Computed values

Calculations on CH₅NO₂ (Pc, monoclinic) (at a pressure of 4 GPa) with DD-RSH-CAM yield a calculated electronic band gap of 9.23 eV. Calculations on Mg2Ta2O7 (C2/m) with GAM yield a calculated electronic band gap of 4.10 eV. Calculations on Co₃CuNi₄ (Cm, monoclinic) (+1.5% (001) biaxial strain) with HSE06 yield a calculated electronic band gap of 0.00 eV. With HSE06@PBE, we obtain for β-Si₃N₄ a calculated electronic band gap of 5.78 eV. In experiments on Si3N4 (amorphous), the band gap is 5.0 eV (298 K). Calculations on Zr₂VCo₂Cu (C2/m, monoclinic) with r²SCAN+rVV10 yield a calculated electronic band gap of 0.00 eV. With MS-PBEl, we obtain for MoPtGa (Cmmm, orthorhombic) a calculated electronic band gap of 0.00 eV. Calculations on CsCuAs (C2/m, monoclinic) (-0.5% (100) biaxial strain) with HSE12s yield a calculated electronic band gap of 0.00 eV. Calculations on Hg₂CdTe₃ (P3̄m1, trigonal) with GGA-PBEsol yield a calculated electronic band gap of 0.00 eV. With HSE06, we obtain for Cd₅MgS₃Te₃ (Cm, monoclinic) a calculated electronic band gap of 1.58 eV. Calculations on PtPd₃Ga₄ (R3, rhombohedral) with vdW-DF3-opt2 yield a calculated electronic band gap of 0.00 eV. With HSEsol, we obtain for AgInSeS (R3m, rhombohedral) a calculated electronic band gap of 0.52 eV. Calculations on C₁₂Cl₈N₄O₂ (C2/m, monoclinic) with rVV10 yield a calculated electronic band gap of 0.90 eV. With WC, we obtain for MgLaCu2Sb2 (P-3m1) a calculated electronic band gap of 0.00 eV. With HSE06, we obtain for Rb₃KHg₂Pb₂ (Pm, monoclinic) a calculated electronic band gap of 0.46 eV. With GGA-PBEsol, we obtain for UCu2Ge2 (P4/nmm) a calculated electronic band gap of 0.00 eV. When UCu2Ge2 (ThCr2Si2 type, I4/mmm) is measured, the band gap is 0 eV (a metal, no gap). With LDA, we obtain for TiAgAl₃ (P3m1, trigonal) a calculated electronic band gap of 0.00 eV.